DFT results

Crystal; System; Theory; Remark; Mean formation energy per adsorbate (23.5 per nm², against F2(g)) [eV]
F adatom layer on the (100) face of iridium; simulation cell of 1.19 nm² in the surface plane; rev-vdW-DF2; a forced packing, past saturation; -1.32